According to r2SCAN+rVV10 with HSE06 band edges, As_{Se} in β-gallium(II) selenide (growth conditions most conducive to defect formation) has a formation energy with Fermi level at valence band top (charge 0) of 1.32 eV and a formation energy with Fermi level at valence band top (charge -1) of 1.39 eV.
At the r2SCAN with HSE06 band edges level, H_{i} in α-sodium metathioantimonite (growth conditions most conducive to defect formation) shows a formation energy with Fermi level at valence band top (charge +1) of 0.71 eV and a formation energy with Fermi level at valence band top (charge -1) of 2.27 eV.
At the r2SCAN+rVV10 with HSE06 band edges level, Va_{Cd} in chalcopyrite cadmium germanium diarsenide (growth conditions most conducive to defect formation) shows a formation energy with Fermi level at valence band top (charge 0) of 1.91 eV, a formation energy with Fermi level at valence band top (charge -1) of 1.93 eV and a formation energy with Fermi level at valence band top (charge -2) of 1.98 eV.
According to r2SCAN with HSE06 band edges, H_{i} in high-temperature monoclinic bismuth(III) phosphate (growth conditions most conducive to defect formation) has a formation energy with Fermi level at valence band top (charge +1) of -1.80 eV and a formation energy with Fermi level at valence band top (charge -1) of 5.68 eV.